DFT results

- ClNi2P (space group P-4m2), +2% biaxial strain in the (001) plane: WC energy relative to the unstrained structure 4.789 meV/atom, direction-averaged in-plane stress σip (positive for tension) 2.344 GPa
- MoN6Ta2W3 (space group P3m1), +1% biaxial strain in the (11-20) plane: PET-OMat-S (machine-learned potential) energy relative to the unstrained structure 2.292 meV/atom, direction-averaged in-plane stress σip (positive for tension) 3.249 GPa
- TiVO4 (space group I-4m2), +1.2% biaxial strain in the (110) plane: PET-OMat-S (machine-learned potential) energy relative to the unstrained structure 2.152 meV/atom, direction-averaged in-plane stress σip (positive for tension) 2.410 GPa
- cinnabar-type CdTe (space group P3121), -0.75% biaxial strain in the (0001) plane: DFT (PBE) energy relative to the unstrained structure 0.686 meV/atom, direction-averaged in-plane stress σip (positive for tension) -0.404 GPa
- Cs4H4O16SSe3 (space group P1), +4.5% shear strain between [100] and [010]: MACE-MPA-0 (machine-learned potential) energy relative to the unstrained structure 0.544 meV/atom, shearing stress (τ) 0.210 GPa
- LaRu3Si2 (space group P6/mmm), -1.5% uniaxial strain along [0001]: MACE-MPA-0 (machine-learned potential) energy relative to the unstrained structure 1.308 meV/atom, σ (uniaxial, tension positive) -1.677 GPa
- Ir3ReRu4 (space group P3m1), -3% biaxial strain in the (11-20) plane: MACE-MPA-0 (machine-learned potential) energy relative to the unstrained structure 59.46 meV/atom, direction-averaged in-plane stress σip (positive for tension) -23.00 GPa
- Al3CoCuNi (space group Amm2), +4.5% shear strain between [100] and [001]: EAM (force field) energy relative to the unstrained structure 5.355 meV/atom, shearing stress (τ) 2.863 GPa
- CdMgSSe (space group P3m1), +0.75% biaxial strain in the (0001) plane: DFT (PBE) energy relative to the unstrained structure 0.642 meV/atom, direction-averaged in-plane stress σip (positive for tension) 0.612 GPa
- CuCrO2 (cuprous chromite) (space group C2/m), +0.5% biaxial strain in the (001) plane: PET-OMat-S (machine-learned potential) (remark: doubtful) energy relative to the unstrained structure 0.388 meV/atom, direction-averaged in-plane stress σip (positive for tension) 1.085 GPa
- CoNi3Si8 (space group Pm-3m), +1.6% biaxial strain in the (110) plane: GFN1-xTB (tight binding) energy relative to the unstrained structure 2.883 meV/atom, direction-averaged in-plane stress σip (positive for tension) 1.885 GPa
- beta′-AgMg, +3% uniaxial strain along [110], other dimensions held: PET-OMAD-S (machine-learned potential) energy relative to the unstrained structure 5.585 meV/atom, σ (uniaxial, tension positive) 3.279 GPa
- Ta5Ti2Ru7 (space group P4/mmm), +1.5% biaxial strain in the (001) plane, other dimensions held: PET-OMat-S (machine-learned potential) energy relative to the unstrained structure 10.58 meV/atom, direction-averaged in-plane stress σip (positive for tension) 7.009 GPa
- Ni3PtSi4 (space group Pm), +2.4% biaxial strain in the (010) plane, other dimensions held: MACE-MPA-0 (machine-learned potential) energy relative to the unstrained structure 15.82 meV/atom, direction-averaged in-plane stress σip (positive for tension) 7.635 GPa
- BaHf2O6Sr (space group P4/mmm), -1.6% biaxial strain in the (110) plane: PET-OMAD-S (machine-learned potential) energy relative to the unstrained structure 7.566 meV/atom, direction-averaged in-plane stress σip (positive for tension) -5.539 GPa
- WMoN2 (space group Pmm2), +0.75% uniaxial strain along [010]: SevenNet-l3i5 (machine-learned potential) energy relative to the unstrained structure 0.741 meV/atom, σ (uniaxial, tension positive) 3.034 GPa